At the r²SCAN level, In4AlAs2NSb2 [Cm, #8] (remark: doubtful: the cell and its end members may not have kept one structure) shows an enthalpy of mixing ΔH_mix from the Cm end members In4AlAs3Sb2 and In4AlN3Sb2 of 86.70 meV atom⁻¹.